{"compound": "WS2 (tungsten disulfide)", "system": "recoil event initiated on the sulfur sublattice, 2H polytype, bonded to 3 W, 150-atom cell at 0 K, at r2SCAN+rVV10's lattice, kicked along [-0.18 -0.82 1 0.12], 50° from pointing at a bonded neighbour, on a line that passes 0.8 Å from the W atom 3.9 Å ahead", "method": "r2SCAN molecular dynamics", "remark": "not checked against measurements", "displacement threshold energy Ed for creating a stable defect of any kind [eV]": 11.4}
{"compound": "InGaZnO4 (IGZO)", "system": "recoil event initiated on the oxygen sublattice, layered, Ga/Zn-ordered structure, axes b < a < c, bonded to 1 Ga and 3 In, 182-atom cell at 0 K, kicked along [-1 0.49 -0.37], 60° from pointing at a bonded neighbour, on a line that passes 0.8 Å from the Zn atom 3.7 Å ahead", "method": "r2SCAN molecular dynamics", "remark": "this method missed its lab check in oxides; may be off, as a trajectory didn't conserve energy well; may depend on the k-points and the cell's size", "displacement threshold energy Ed for creating a stable defect of any kind [eV]": 19.7, "minimum recoil energy to create a vacancy–interstitial pair of either the recoiling atom or another atom [eV]": 19.7}